Calculated properties

r2SCAN on HSE06 geometries run on wurtzite aluminium nitride in P63mc, Ni dopant on an Al site, charge -2, spin 1/2, about Cs symmetry, nucleus: Al with 4 N at 1.82 to 1.91 Å, 3.17 Å from the atom with the most spin finished: aluminum-27 nuclear quadrupole coupling eQV_zz/h = -5.81 MHz, atomic spin population (Voronoi partitioning) = 0.001 electrons